Simulation summary

[r²SCAN+rVV10] Ca(OTf)2 (CaC₂S₂O₆F₆) (R3̄): hole mass (in the ab plane) = 6.2 m_e
[r2SCAN] CeRu4As12 (Im-3): largest spin moment within a sphere = 0.82 μB